Simulation summary

At the DD-PBE0 level, a single H substituting for one O in amorphous In–Mg oxide of composition In:Mg = 5:1 (Fermi level at the CB minimum, reservoirs ½O2 and ½H2) (remark: a learned potential made the glass; not checked against measurements) shows a standard deviation over sites of the formation energy (charge +1) of 0.33 eV.
According to transition-state theory with Eckart tunneling on PW6B95-D3(BJ)//ωB97X-D3(BJ), the gas-phase ligand exchange WO(CH3)3Cl + Al(CH3)3 → WO(CH3)4 + Al(CH3)2Cl (remark: not checked against measurements; overstated, as the saddle lies below the reactants) has a log10 of the rate constant in cm³ molecule⁻¹ s⁻¹ (100 °C, high-pressure limit) of -11.2, a log10 of the rate constant in cm³ molecule⁻¹ s⁻¹ (200 °C, high-pressure limit) of -12.3, a log10 of the rate constant in cm³ molecule⁻¹ s⁻¹ (300 °C, high-pressure limit) of -13.0 and a log10 of the rate constant in cm³ molecule⁻¹ s⁻¹ (400 °C, high-pressure limit) of -13.5.